Calculations on CoBC (space group P-6m2) with DFT (PBEsol) (remark: doubtful: it includes the strain energy of another functional's geometry) yield a formation enthalpy of 0.3 eV/atom.
Calculations on tetragonal GaScN₂O₈ (space group P4̄) with revPBE yield a formation enthalpy of -0.7 eV/atom.
With DFT (PBEsol), we obtain for TiNbC2 (space group P4/mmm) (remark: doubtful: it includes the strain energy of another functional's geometry) a formation enthalpy of -0.8 eV/atom.
With optB88-vdW, we obtain for monoclinic Nb₅ZrN₆ (space group C2/m) (remark: doubtful: it includes the strain energy of another functional's geometry) a formation enthalpy of -1.3 eV/atom.
With MS2, we obtain for tetragonal AuCs₂F₄ (space group I4/mmm) (remark: doubtful: it includes the strain energy of another functional's geometry) a formation enthalpy of -1.9 eV/atom.
Calculations on an atomically thin sheet of InBi₂Sb₃Se₉ with r2SCAN+rVV10 (remark: doubtful: it includes the strain energy of another functional's geometry) yield a formation enthalpy of -0.3 eV/atom.
Calculations on trigonal IrCo (space group P3̄m1) with MACE-MPA-0 (machine-learned potential) yield a formation enthalpy of 0.1 eV/atom.
Calculations on In2AlNAs2 (space group P3m1) with DFT (PBEsol) yield a formation enthalpy of -0.2 eV/atom.
With MS2, we obtain for trigonal In₃PAs₂ (space group P3m1) a formation enthalpy of -0.2 eV/atom.
With DFT (r2SCAN), we obtain for monoclinic Mn₃CrO₈ (space group C2/m) (remark: doubtful: it includes the strain energy of another functional's geometry) a formation enthalpy of -2.1 eV/atom.
Calculations on monoclinic In₂S₂Se (space group Cc) with PET-MAD-S 1.6 (machine-learned potential) yield a formation enthalpy of -0.7 eV/atom.
With DFT (PBE), we obtain for LiSbTe2 (space group R3m) a formation enthalpy of -0.3 eV/atom.
Calculations on MnNiTi2O6 (space group R3) with DFT (PBEsol) (remark: not the ground state) yield a formation enthalpy of -2.3 eV/atom.
With PBE+D3(BJ), we obtain for hexagonal NbTaS₂Se₂ (space group P6̄m2) a formation enthalpy of -1.0 eV/atom.
Calculations on ferroelectric LiTaO3 (space group R3c) with DFT (PBEsol) yield a formation enthalpy of -2.8 eV/atom. Measurements on LiTaO3 (R3c) find a formation enthalpy of -2.9418 eV/atom (hexagonal, 298 K).
With DFT (PBEsol), we obtain for cubic AlZr₃ (space group Pm3̄n) a formation enthalpy of -0.3 eV/atom.
With SevenNet-l3i5 (machine-learned potential), we obtain for cubic ZrHf₃O₈ (space group P4̄3m) a formation enthalpy of -3.4 eV/atom.
With PBE+D3(BJ), we obtain for trigonal Zr₂S₃Te (space group P3m1) a formation enthalpy of -1.5 eV/atom.
Calculations on NiO2 (space group P63/mmc) with vdW-DF2 yield a formation enthalpy of -0.9 eV/atom.
Calculations on orthorhombic InScYN₃ (space group Cmmm) with DFT (PBE) yield a formation enthalpy of -1.0 eV/atom.
Calculations on cubic TiCs₂Cl₆ (space group Fm3̄m) with PET-MAD-S 1.6 (machine-learned potential) yield a formation enthalpy of -2.2 eV/atom. Experiment gives TiCs2Cl6 (Fm-3m) a formation enthalpy of -1797 kJ/mol, or -2.069 eV/atom.
With vdW-DF-C09, we obtain for monoclinic AlB₅Sb₆ (space group Pm) a formation enthalpy of 0.4 eV/atom.
With DFT (PBEsol), we obtain for an atomically thin sheet of SnI₂ a formation enthalpy of -0.7 eV/atom.
With DFT (PBEsol), we obtain for TaInB4 (space group Pmmm) (remark: doubtful: it includes the strain energy of another functional's geometry) a formation enthalpy of 0.1 eV/atom.
With DFT (PBEsol), we obtain for monoclinic ZrHfO₄ (space group P2₁/c) a formation enthalpy of -3.5 eV/atom.
With DFT (PBEsol), we obtain for Hf6NbC4N3 (space group R3m) a formation enthalpy of -1.3 eV/atom.
Calculations on orthorhombic Sn₃CaBa₂O₉ (space group Amm2) with MACE-MPA-0 (machine-learned potential) yield a formation enthalpy of -2.3 eV/atom.
With PBE+U, we obtain for orthorhombic Eu₃Sb₂As₂ (space group Fdd2) a formation enthalpy of -0.9 eV/atom.
Calculations on TaNb2P3 (space group Amm2) with DFT (PBEsol) (remark: doubtful: it includes the strain energy of another functional's geometry) yield a formation enthalpy of -1.1 eV/atom.
With DFT (PBEsol), we obtain for rhombohedral Fe₂RuBiO₆ (space group R3) (remark: not the ground state; doubtful: the run may have ended in a false, metastable or unconverged electronic or spin state) a formation enthalpy of -1.1 eV/atom.
Calculations on monoclinic SnNiAg₂ (space group Pm) with DFT (LDA) yield a formation enthalpy of 0.1 eV/atom.
Calculations on trigonal NbBaAsO₆ (space group P312) with DFT (PBE) yield a formation enthalpy of -2.3 eV/atom.